Simulation summary

Compound; Symmetry; Method; Result
Ir5Nb; Cmmm, orthorhombic; r2SCAN; "electrons per atom (filled shells, Nb 4d) 4.1; band centre from the Fermi level (filled shells, Nb 4d) -3.70 eV; electrons per atom (filled shells, Ir 5d) 7.9; band centre from the Fermi level (filled shells, Ir 5d) -3.59 eV"
GeVB2O6; R-3, rhombohedral; r2SCAN+U; "electrons per atom (filled shells, B 2p) 1.0; band centre from the valence band top (filled shells, B 2p) -7.67 eV; electrons per atom (filled shells, O 2p) 4.9; band centre from the valence band top (filled shells, O 2p) -5.99 eV"
Ba2HgB2O6; C2/m, monoclinic; r2SCAN; "electrons per atom (filled shells, O 2p) 5.1; band centre from the valence band top (filled shells, O 2p) -2.88 eV"
Pa6BCl15; Im-3m, cubic; r2SCAN+rVV10; "electrons per atom (filled shells, Pa 6d) 2.3; electrons per atom (filled shells, Pa 5f) 1.7; band centre from the valence band top (filled shells, Pa 5f) -1.18 eV; electrons per atom (filled shells, B 2p) 2.2; band centre from the valence band top (filled shells, B 2p) -1.37 eV; electrons per atom (filled shells, Cl 3p) 5.2"
Al2TeO6; P321, trigonal; r2SCAN; "electrons per atom (filled shells, Al 3p) 0.7; band centre from the valence band top (filled shells, Al 3p) -4.13 eV; electrons per atom (filled shells, Te 5s) 0.7; band centre from the valence band top (filled shells, Te 5s) -9.65 eV; electrons per atom (filled shells, Te 5p) 1.3; band centre from the valence band top (filled shells, Te 5p) -5.61 eV"
SnNiZr half-Heusler; -; r2SCAN; "electrons per atom (filled shells, Sn 5p) 3.1; band centre from the valence band top (filled shells, Sn 5p) -2.40 eV"
Al3Ge; Pm-3m, cubic; r2SCAN; "electrons per atom (filled shells, Al 3p) 1.9; band centre from the Fermi level (filled shells, Al 3p) -4.94 eV; electrons per atom (filled shells, Ge 4s) 1.5; band centre from the Fermi level (filled shells, Ge 4s) -7.84 eV; electrons per atom (filled shells, Ge 4p) 2.7; band centre from the Fermi level (filled shells, Ge 4p) -4.42 eV"
Au2Y5Te2; Cmce, orthorhombic; r2SCAN+rVV10; "electrons per atom (filled shells, Te 5p) 4.6; band centre from the Fermi level (filled shells, Te 5p) -4.04 eV"
LiCs2P; Cmcm, orthorhombic; r2SCAN+rVV10; "electrons per atom (filled shells, Cs 5p) 5.9; band centre from the valence band top (filled shells, Cs 5p) -9.61 eV; electrons per atom (filled shells, P 3p) 4.8; band centre from the valence band top (filled shells, P 3p) -0.44 eV"
Y2LaSi6; P6/mmm, hexagonal; r2SCAN; "electrons per atom (filled shells, Si 3p) 2.8; band centre from the Fermi level (filled shells, Si 3p) -4.22 eV"
Ir3Y7; P63mc, hexagonal; r2SCAN; "electrons per atom (filled shells, Y 4d) 2.0; band centre from the Fermi level (filled shells, Y 4d) -2.07 eV; electrons per atom (filled shells, Ir 5d) 8.2; band centre from the Fermi level (filled shells, Ir 5d) -2.79 eV"
InIr5Y2B2; P4/mbm, tetragonal; r2SCAN; "electrons per atom (filled shells, Y 4d) 2.1; band centre from the Fermi level (filled shells, Y 4d) -3.40 eV; electrons per atom (filled shells, Ir 5d) 7.9; band centre from the Fermi level (filled shells, Ir 5d) -3.22 eV; electrons per atom (filled shells, In 5s) 1.0; band centre from the Fermi level (filled shells, In 5s) -6.95 eV"